Computed values

Q: What does DFT (r2SCAN) give for a pair made of a Sr-on-Hf substitution and a N-on-O substitution in monoclinic HfO2 (in its lowest form at each charge) (remark: the supercell may bias an open shell's anisotropy; not checked against measurements)?
A: The lowest principal elastic dipole moment at charge +2 and EF = Ev (positive sign: defect expands the lattice) is 11.2 eV, the middle eigenvalue of the elastic dipole tensor, charge state +2, EF at the valence band maximum (positive for lattice expansion) is 19.5 eV and the highest elastic dipole principal value for the defect with charge +2, Fermi level at the top of the valence band (expansion positive) is 21.9 eV.